First-principles data

[PBEsol] in-plane Nb diffusion at the Ir(111)/TiN(111) coincidence interface (Ti-terminated TiN), surface cell ratio 16:13, misorientation 13.9°, ε1 = 0.8% and ε2 = 0.8% in TiN (remark: the same calculation in r2SCAN missed its lab check; an idealized interface): ΔE_sub of Nb relative to the most stable Nb state there = 0.00 eV